Computed values

V2Ru3Zn (space group P4/mmm), -2.4% uniaxial strain along [001], other dimensions held by r2SCAN meta-GGA → electronic density of states near the Fermi level (within about 0.2 eV) 0.627 states/eV per atom, E_strain 9.129 meV/atom, uniaxial stress σ (positive in tension) -9.354 GPa
white tin (Sn) by r2SCAN meta-GGA → electronic density of states near the Fermi level (within about 0.2 eV) 0.438 states/eV per atom, ⟨v_F⟩ 13.31 10⁵ m/s, Drude ħω_p (rms average over x, y and z) 8.966 eV, Drude plasma frequency for light polarized in the basal plane 9.237 eV, c-axis unscreened plasma energy 8.397 eV, mean ρ_0 × λ over crystal directions 8.918 10⁻¹⁶ Ω m²
Ag3CoAl4 (space group P4/mmm) by LDA (VWN) → electronic density of states near the Fermi level (within about 0.2 eV) 0.431 states/eV per atom, spin polarization ratio near the Fermi energy -13.28 %, largest single-site spin moment (m_max) 0.343 μB
CsCl-type FeSi, +2% biaxial strain parallel to (110) by TPSS (remark: doubtful: the average over energy may be far from the value at the Fermi level itself, and can even change the other way) → electronic density of states near the Fermi level (within about 0.2 eV) 0.341 states/eV per atom
Ag5Sn (space group R32), (10-10) plane strained biaxially by +3.6%, remaining dimensions unchanged by vdW-DF-cx → electronic density of states near the Fermi level (within about 0.2 eV) 0.280 states/eV per atom, E_strain 28.45 meV/atom, mean in-plane stress σ_∥ (positive = tensile) 6.268 GPa
TiAuZnSn (space group Pmmm) by SG4 → electronic density of states near the Fermi level (within about 0.2 eV) 0.462 states/eV per atom, ⟨v_F⟩ 4.649 10⁵ m/s
MnSeTe (space group P3m1) by DFT-LDA → electronic density of states near the Fermi level (within about 0.2 eV) 0.640 states/eV per atom, ⟨v_F⟩ 3.119 10⁵ m/s, spin polarization ratio near the Fermi energy -3.02 %, largest single-site spin moment (m_max) 3.080 μB
V6Ga2C (space group Immm) by DFT (PBEsol) (remark: doubtful: the cell's symmetry or starting geometry may have kept it from a lower structure) → electronic density of states near the Fermi level (within about 0.2 eV) 0.830 states/eV per atom
Ca2NiAuN (space group P4/mmm) by r²SCAN+rVV10 (remark: doubtful: the average over energy may be far from the value at the Fermi level itself, and can even change the other way) → electronic density of states near the Fermi level (within about 0.2 eV) 0.456 states/eV per atom
Ni2Ge (space group P63/mmc), -1% biaxial strain parallel to (11-20) by r²SCAN+rVV10 → electronic density of states near the Fermi level (within about 0.2 eV) 0.567 states/eV per atom, E_strain 1.925 meV/atom, mean in-plane stress σ_∥ (positive = tensile) -2.838 GPa
NbZn6Sn (space group P4/mmm), at the lattice parameters of NbPd6Sn by WC → electronic density of states near the Fermi level (within about 0.2 eV) 0.362 states/eV per atom
PtNi2Ge4 (space group R-3m) by vdW-DF2 → electronic density of states near the Fermi level (within about 0.2 eV) 0.355 states/eV per atom
Ca3ZnAg2 (space group P4/mmm) by r2SCAN meta-GGA → electronic density of states near the Fermi level (within about 0.2 eV) 0.737 states/eV per atom, Drude ħω_p (rms average over x, y and z) 5.897 eV, Drude plasma frequency for light polarized in the basal plane 5.837 eV, c-axis unscreened plasma energy 6.017 eV, mean ρ_0 × λ over crystal directions 10.39 10⁻¹⁶ Ω m², (ρλ)_ab 10.48 10⁻¹⁶ Ω m²
Ca2Ni (space group I4/mcm), at the lattice parameters of Ca2Rh by DFT (PBEsol) → electronic density of states near the Fermi level (within about 0.2 eV) 0.674 states/eV per atom, Drude ħω_p (rms average over x, y and z) 3.058 eV, Drude plasma frequency for light polarized in the basal plane 2.874 eV, c-axis unscreened plasma energy 3.397 eV, mean ρ_0 × λ over crystal directions 20.37 10⁻¹⁶ Ω m², (ρλ)_ab 23.65 10⁻¹⁶ Ω m²
SnSTe (space group P63mc) by HSE06+D3(BJ) → electronic density of states near the Fermi level (within about 0.2 eV) 0.103 states/eV per atom
MoP2 (space group Cmc21), -2% biaxial strain parallel to (100) by r²SCAN+rVV10 → electronic density of states near the Fermi level (within about 0.2 eV) 0.172 states/eV per atom, E_strain 16.00 meV/atom, mean in-plane stress σ_∥ (positive = tensile) -8.853 GPa
TaRuNiCu (space group Pmmm) by r²SCAN+rVV10 → electronic density of states near the Fermi level (within about 0.2 eV) 0.222 states/eV per atom, ⟨v_F⟩ 3.847 10⁵ m/s
MgRh2 (space group Fd-3m) by HSEsol → electronic density of states near the Fermi level (within about 0.2 eV) 0.612 states/eV per atom
Ti2VSi3 (space group Amm2), +0.8% biaxial strain parallel to (100) by DFT-LDA → electronic density of states near the Fermi level (within about 0.2 eV) 0.683 states/eV per atom
ZrWSe4 (space group P2/m), on the lattice of ZrTiSe4 by LDA (VWN) → electronic density of states near the Fermi level (within about 0.2 eV) 0.695 states/eV per atom
Sr2Y (space group I4/mmm), at the lattice parameters of Sr2Ca by DFT-LDA (remark: doubtful) → electronic density of states near the Fermi level (within about 0.2 eV) 2.167 states/eV per atom
CaIr2SiGe (space group I4mm), +2% biaxial strain in the (100) plane, other dimensions held by MS1 → electronic density of states near the Fermi level (within about 0.2 eV) 0.261 states/eV per atom, E_strain 12.68 meV/atom, mean in-plane stress σ_∥ (positive = tensile) 5.750 GPa
WMoSi4 (space group P4/mmm) by DFT (PBEsol) → electronic density of states near the Fermi level (within about 0.2 eV) 0.086 states/eV per atom, Drude ħω_p (rms average over x, y and z) 2.552 eV, Drude plasma frequency for light polarized in the basal plane 2.382 eV, c-axis unscreened plasma energy 2.862 eV, mean ρ_0 × λ over crystal directions 50.04 10⁻¹⁶ Ω m², (ρλ)_ab 55.54 10⁻¹⁶ Ω m²
MgMoAu2 (space group P4/mmm) by BLYP (remark: doubtful) → electronic density of states near the Fermi level (within about 0.2 eV) 0.529 states/eV per atom